Computed values

rev-vdW-DF2 predicts that the transition state for diffusion of N into the stepped Ru(10-15) surface (the most weakly bound atom of an adsorbed layer of 4.9 N atoms/nm² (5 per cell), with the others left on the surface, between its most stable site up to 2.15 Å deep and that 2.15 to 4.3 Å deep) has a h_N above the clean-surface top atomic plane of -3.14 angstrom, a shortest N–Ru distance of 1.82 angstrom, a nearest-neighbor N–N distance between this atom and the rest of the layer of 4.24 angstrom and a Bader charge on N of -0.92 e. rev-vdW-DF2 gives an adsorbed N atom on ScSi(010) with Sc termination (axis convention c < a < b, Γ_N = 1.7 nm⁻², preferred site) (remark: run without spin, though it may be magnetic) a h_N above the clean-surface top atomic plane of 0.66 angstrom, a shortest N–Si distance of 1.97 angstrom, a shortest N–Sc distance of 2.08 angstrom and a Bader charge on N of -1.85 e.